crystal, case, functional, remark, initial-state In 1s core-level shift (CLS) from the mean In binding energy in the defect-free film [eV], initial-state In 1s core-level shift (CLS) from the same atom's binding energy in the pristine structure [eV]
amorphous ternary oxide containing indium and zinc in a mole ratio of 1 to 1, "In atom (bonded to 6 O; 3.60 Å from the defect) at an O vacancy holding two H (charge 0; as two H on metals; the missing O was bonded to 2 In and 2 Zn; nearest metals Zn at 2.0 Å, In at 2.1 Å, Zn at 2.5 Å, In at 2.7 Å and In at 3.4 Å)", r²SCAN, not checked against measurements; a learned potential made the glass; the structure isn't a minimum in HSE06; with the core hole its sign may differ, -0.49, -0.21
amorphous In-Ga oxide (In:Ga = 3:1), "In atom (bonded to 5 O and 1 H; to 5 O without the defect; 2.25 Å from the defect) at interstitial H (charge -1; as H on metal; nearest metals Ga at 1.7 Å, In at 2.3 Å, Ga at 2.9 Å, Ga at 3.2 Å and In at 3.3 Å)", r²SCAN, "not checked against measurements; a learned potential made the glass; usually not the lowest form at this charge; without the cell's charged background, about 0.2 eV higher per unit of positive charge; with the core hole its sign may differ", 0.07, 0.10